First-principles data

- LiBeBO3 (P-1), mobile electrons: r2SCAN with spin–orbit coupling thermopower at 600 K for a doping level of 1e+18 cm⁻³ -534 μV K⁻¹, thermopower at 600 K for a doping level of 1e+19 cm⁻³ -337 μV K⁻¹, thermopower at 600 K for a doping level of 1e+20 cm⁻³ -158 μV K⁻¹, thermopower at 600 K for a doping level of 1e+21 cm⁻³ -68 μV K⁻¹